{"formula": "InBSb2", "sg": "P3m1", "xc": "PET-OMAD-S (machine-learned potential)", "bulk modulus [GPa]": 56}
{"formula": "wurtzite AlP", "sg": "P63mc", "experimental value": "AlP (F-43m): bulk modulus 95 GPa", "xc": "GGA-PBE", "bulk modulus [GPa]": 83}
{"formula": "Pb6SSe2Te3", "sg": "C2", "xc": "PET-OMAD-S (machine-learned potential)", "bulk modulus [GPa]": 45}
{"formula": "Bi2Zn2Li3", "sg": "C2/m", "xc": "PET-MAD-S 1.6 (machine-learned potential)", "bulk modulus [GPa]": 33}